First-principles data

formula & symmetry & system & functional & remark & result & experiment \\
\hline
Zn2MnMgCl8 & - & copper substitutional on zinc in a sheet, 1 in 6 & r2SCAN+rVV10 & doubtful: the moment doesn't fit the electron count, so bands are partly filled on this k-mesh & M_tot per cell 15.88 μ_B; max. atomic spin moment m_s 4.416 μ_B & - \\
CoNiGeSi & Pmn21 & - & r2SCAN+rVV10 & - & enthalpy of formation -0.33 eV per atom & - \\
ZnHg4Se5(11-20) & #160 & 6.4 Å film & PBEsol & - & EA 4.53 eV & - \\
W2Ba3O9 & #167 & lead substitutional on barium, 1 in 6 & WC & doubtful: it includes the strain energy of another functional's geometry & substitution energy E_sub 4.55 eV & - \\
HfO2(100) & #29 & 10.5 Å film & LDA & doubtful: it includes the strain energy of another functional's geometry & surface formation energy 1.90 J/m2 & - \\
Ga5P2As2Sb(11-20) & #160 & 8.1 Å film & LDA & - & E_vac − E_VBM 5.09 eV & - \\
Ti2CN & #166 & neutral titanium vacancy (next to 3 C and 3 N), 32-atom cell & PBEsol & - & density of states N(E) averaged over approximately E_F ± 0.4 eV 0.265 states/eV per atom & - \\
NiCoFe & #107 & - & SevenNet-0 (machine-learned potential) & doubtful: it relaxed to a cell whose proportions differ from the given one's by over 8% & Hill shear modulus 42.99 GPa; Young's modulus (Voigt–Reuss–Hill average) 103.2 GPa; stiffness matrix element C11 116.9 GPa; stiffness matrix element C12 -4.06 GPa; stiffness matrix element C13 51.51 GPa; stiffness matrix element C33 97.71 GPa & NiCoFe (Fm-3m): shear modulus 60 GPa (polycrystal), Young's modulus 162 GPa (polycrystal) \\
Al3PN2 & Cmc21 & (110) surface, 15.1 Å film & LDA & - & theoretical direct gap E_g,dir 2.542 eV & - \\
Zn3SSe2(11-20) & #156 & 4.0 Å film & PBE & - & surface formation energy 0.24 J/m2 & - \\
CoAl2Ru(110) & #225 & 8.2 Å film & PBE & - & E_vac − E_F 4.75 eV & - \\
NbMoTe4 & P-6m2 & - & r²SCAN & - & density of states N(E) averaged over approximately E_F ± 0.4 eV 0.438 states/eV per atom & - \\